Simulation summary

According to r2SCAN, Ir substituting for Mo in A15 Mo3Si (Pm-3n) (1 in 24) has a substitutional energy of 0.92 eV.
At the PBEsol level, a N-on-C substitution in cubic Ru6Hf2C (#225) (1 out of 4) shows a substitutional energy of -0.32 eV.